First-principles data

HSE06 on r²SCAN geometries run on amorphous ternary oxide containing indium and zinc in a mole ratio of 5 to 1, In atom (bonded to 5 O; to 4 O without the defect; 3.81 Å from the defect) at an O vacancy (charge +2; the missing O was bonded to 4 In; nearest metals In at 1.8 Å, In at 2.4 Å, In at 2.9 Å, In at 3.0 Å and Zn at 3.2 Å) (remark: such values missed their lab check, which had only other elements; a learned potential made the glass) finished: ¹¹⁵In nuclear quadrupole coupling constant (C_Q) = 255 MHz